Computed values

HfTi₂Ta₃N₆ in Pmm2, +0.75% [001] uniaxial strain by DFT-r2SCAN → calculated E_g 0.00 eV
Sc4InN5 in C2/m, +1% uniaxial strain along [100] by DFT-PBEsol → calculated E_g 0.68 eV
BaSrHf₂O₆ in P4/mmm, -2% (001) biaxial strain by HSE06@PBE → calculated E_g 5.37 eV
wurtzite magnesium oxide by PBE0@PBE → calculated E_g 5.79 eV; vs experiment: MgO (rock salt, Fm-3m): band gap = 7.7 eV
Ca₂Ga₂O₅ in Ima2 by DFT-PBE → calculated E_g 2.18 eV
Ca₃H₂I₄ in I4/mmm, at 3 GPa by PBE0@PBE → calculated E_g 4.10 eV
tantala in Pmmn, -2.25% [010] uniaxial strain by HSE06@PBE → calculated E_g 4.23 eV; vs experiment: unstrained Ta2O5 (phase not stated): band gap = 4.0 eV
KLaZr₂O₆ in I4̄2m by DFT-r2SCAN → calculated E_g 4.22 eV
ordered Zr₀.₅Hf₀.₅O₂ in P4̄m2, +1% (001) biaxial strain by AM05 → calculated E_g 4.04 eV
Cd2SSe in P3m1 by DFT-PBE → calculated E_g 0.65 eV
YCu₂In in Fm3̄m, at the lattice parameters of ScCu₂In by DFT-r2SCAN → calculated E_g 0.00 eV
Ga3Sb2As in P3m1, +1.5% biaxial strain in the (0001) plane, other dimensions held by DFT-PBEsol → calculated E_g 0.00 eV
TiGeO₄ in Pmmm, -2% [100] uniaxial strain by WC → calculated E_g 1.37 eV
In₂GaPSb₂ in P3m1 by PBEsol+D3(BJ) → calculated E_g 0.00 eV
Mg₂Zn₅O₇ in Cm by DFT-PBEsol → calculated E_g 1.24 eV
indium monoselenide, 2D sheet, uniaxial strain ε_xx = +2%, x ∥ shortest lattice vector by DFT-PBE → calculated E_g 1.48 eV